{"compound": "HfZrO4", "space_group": "Pc", "system": "Y_{Hf}–Sr_{Hf} center, polar orthorhombic phase, Hf and Zr in alternate (001) planes, charge 0, spin 1/2, about C1 symmetry, nucleus: Zr with 7 O at 2.08 to 2.30 Å, 2.11 Å from the atom with the most spin", "method": "DD-PBE0 on HSE06 geometries", "remark": "a lower, rearranged state exists; the isotropic part is numerically unsure by about 3 MHz; the isotropic part lacks core polarization", "isotropic ⁹¹Zr hyperfine coupling a [MHz]": 10.7}
{"compound": "monoclinic ZrO2", "system": "Y_{Zr}–F_{O} center, charge -1, spin 1/2, on the O site with 3 Zr at a mean 2.09 Å, about C1 symmetry, nucleus: Zr with 7 O at 2.08 to 2.26 Å, 3.24 Å from the atom with the most spin", "method": "PBEsol on HSE06 geometries", "remark": "hardly checked against measurements for such a metal; much of the isotropic part may be the PAW potential's error; the isotropic part is numerically unsure by about 3 MHz; the orbital term is left out, and may be large; the isotropic part lacks core polarization", "isotropic ⁹¹Zr hyperfine coupling a [MHz]": 22.6}
{"compound": "zircon (ZrSiO4)", "system": "H_{i}–Al_{Si} center, charge -1, spin 1/2, about C1 symmetry, nucleus: Zr with 8 O at 2.17 to 2.34 Å and 1 H at 2.49 Å, with the most spin", "method": "HSE06", "remark": "hardly checked against measurements for such a metal; this charge is never the stable one; much of the isotropic part may be the PAW potential's error; the isotropic part is numerically unsure by about 3 MHz; the orbital term is left out, and may be large; the isotropic part lacks core polarization", "isotropic ⁹¹Zr hyperfine coupling a [MHz]": 157}